{"formula": "PbZnSeTe", "sg": "P3m1", "case": "cell parameters taken from PbCdSeTe", "xc": "revTPSS", "computed band gap [eV]": 0.93}
{"formula": "SnTe2", "sg": "Fd-3m", "xc": "HSE06", "computed band gap [eV]": 0.00}
{"formula": "InBP2", "sg": "P3m1", "xc": "SOGGA11", "computed band gap [eV]": 0.00}
{"formula": "Ti₂CoPt₂CuAl₂", "sg": "P-4m2", "case": "applied [001]–[100] shear of +3%", "xc": "PBEsol+DMFT", "remark": "not the ground state", "computed band gap [eV]": 0.00}
{"formula": "2H-LiTaS₂", "case": "ε_[1-100] = -1%, uniaxial", "xc": "HSE06@PBE", "computed band gap [eV]": 1.09}
{"formula": "Mg5AgIn", "sg": "P4/mmm", "xc": "GAM", "computed band gap [eV]": 0.00}
{"formula": "LaInS2", "sg": "R-3m", "case": "+3% biaxial strain in the (0001) plane", "xc": "LDA", "computed band gap [eV]": 1.51}
{"formula": "KRuO₃", "sg": "Pm-3m", "xc": "rev-vdW-DF2", "computed band gap [eV]": 0.00}
{"formula": "Ni₅Ge", "sg": "C2/m", "case": "cell parameters taken from Pd₅Ge", "xc": "r2SCAN", "computed band gap [eV]": 0.00}
{"formula": "NaBi2NbSe6", "sg": "C2/m", "xc": "PBEsol", "remark": "doubtful: the gap is so narrow that the bands may be crossed or inverted", "computed band gap [eV]": 0.03}
{"formula": "Hf₄Co₂NiPt", "sg": "Pm", "case": "under 5 GPa pressure", "xc": "PBEsol", "computed band gap [eV]": 0.00}
{"formula": "InN", "sg": "P4₂/mnm", "case": "-1.5% biaxial strain in (001), no Poisson relaxation", "observed": "unstrained InN (wurtzite, P63mc): band gap = 0.7 eV (298 K, approximate)", "xc": "B3PW91", "computed band gap [eV]": 1.23}
{"formula": "Mg5Ni3O8", "sg": "R-3m", "case": "spins 120° order", "xc": "HSE06", "computed band gap [eV]": 4.92}
{"formula": "Hf₂SnSiO₈", "sg": "P2/m", "xc": "DD-RSH-CAM", "computed band gap [eV]": 5.30}
{"formula": "HgZn₃S₂Se₂", "sg": "R3m", "case": "+2% biaxial strain in (0001), no Poisson relaxation", "xc": "PBEsol", "remark": "doubtful: the gap is so narrow that the bands may be crossed or inverted", "computed band gap [eV]": 0.10}
{"formula": "AlB₆P₇", "sg": "R3", "xc": "TASK", "computed band gap [eV]": 1.61}
{"formula": "CrRuFe2P4", "sg": "Pm", "xc": "HSEsol", "computed band gap [eV]": 0.00}
{"formula": "In3Ga4AlAs8", "sg": "Pm", "xc": "GW (G0W0@r2SCAN)", "computed band gap [eV]": 0.75}
{"formula": "Sr3CaO4", "sg": "Pm-3m", "xc": "TM", "computed band gap [eV]": 3.18}
{"formula": "kesterite Cu₂ZnSnSe₄", "case": "applied [100]–[001] shear of +1.5%", "observed": "unstrained Cu2ZnSnSe4 (I-4): band gap = 1.05 eV (single crystal, electrolyte electroreflectance)", "xc": "HSEsol", "computed band gap [eV]": 0.68}
{"formula": "Ag2PbSnO4", "sg": "P-6m2", "xc": "PBEsol", "remark": "doubtful: the gap is so narrow that the bands may be crossed or inverted", "computed band gap [eV]": 0.05}
{"formula": "Ag₃TlGa₂Te₆", "sg": "I-4", "xc": "HSE06", "computed band gap [eV]": 0.71}
{"formula": "BaCrO₄", "sg": "I4₁/a", "case": "ε_[100] = -1.5%, uniaxial", "observed": "unstrained BaCrO4 (Pnma): band gap = 2.6 eV", "xc": "LAK", "computed band gap [eV]": 2.80}
{"formula": "PbBi₃O₇", "sg": "C222₁", "xc": "r2SCAN", "computed band gap [eV]": 0.00}
{"formula": "Pb₃MgSnSe₅", "sg": "R3m", "xc": "HSE06", "computed band gap [eV]": 0.49}
{"formula": "BaAgPbGa₂", "sg": "Imm2", "xc": "rMS-RPBEl", "computed band gap [eV]": 0.00}
{"formula": "CsZnCoH₆", "sg": "P312", "case": "under 3 GPa pressure", "xc": "HSE06", "computed band gap [eV]": 3.22}
{"formula": "Ga₄BAs₄Sb", "sg": "R3m", "case": "cell parameters taken from Ga₄BP₄Sb", "xc": "BLYP", "computed band gap [eV]": 0.00}
{"formula": "Ba₄Al₆O₁₂Te", "sg": "I-43m", "xc": "HSE06", "computed band gap [eV]": 3.74}
{"formula": "Hf2IrRhFe2Ga2", "sg": "P-4m2", "xc": "r2SCAN", "computed band gap [eV]": 0.00}
{"formula": "TlOBr", "sg": "Pmmn", "xc": "GW (G0W0@PBEsol)", "computed band gap [eV]": 1.21}
{"formula": "MoReS₄", "sg": "P2₁/m", "case": "under 8 GPa pressure", "xc": "r2SCAN+D3(BJ)", "computed band gap [eV]": 0.00}